Calculated properties

When a recoiling F atom in AlF3 (α-AlF3 structure, bonded to 2 Al, 176-atom cell at 0 K, kicked along [0.76 0.24 -1 0.91], 28° from pointing at a bonded neighbour, on a line that passes 0.7 Å from the F atom 5.0 Å ahead) is calculated with r2SCAN molecular dynamics, the maximum displacement of the primary knock-on atom after a recoil of 35.7 eV is 2.69 Å, the maximum displacement of the primary knock-on atom after a recoil of 42.8 eV is 4.09 Å, the maximum displacement of the primary knock-on atom after a recoil of 46.9 eV is 4.45 Å and the maximum displacement of the primary knock-on atom after a recoil of 51.4 eV is 4.41 Å.
We ran r2SCAN molecular dynamics on a recoiling Mo atom in MoS2 (2H polytype, bonded to 6 S, 150-atom cell at 0 K, at r2SCAN+rVV10's lattice, kicked along [-1 0.73 0.27 -0.02], 55° from pointing at a bonded neighbour, on a line that passes 0.8 Å from the Mo atom 3.1 Å ahead) and found that its maximum displacement of the primary knock-on atom after a recoil of 29.7 eV is 2.29 Å, its maximum displacement of the primary knock-on atom after a recoil of 35.7 eV is 2.70 Å, its maximum displacement of the primary knock-on atom after a recoil of 39.1 eV is 3.00 Å and its maximum displacement of the primary knock-on atom after a recoil of 42.8 eV is 4.25 Å.
We ran r2SCAN molecular dynamics on a recoiling O atom in InGaZnO4 (layered, Ga/Zn-ordered structure, axes b < a < c, bonded to 2 Ga and 2 Zn, 182-atom cell at 0 K, kicked along [0.39 -1 -0.17], 62° from pointing at a bonded neighbour, on a line that passes 0.5 Å from the O atom 4.2 Å ahead) (remark: may be off, as a trajectory didn't conserve energy well) and found that its maximum displacement of the primary knock-on atom after a recoil of 14.3 eV is 4.03 Å.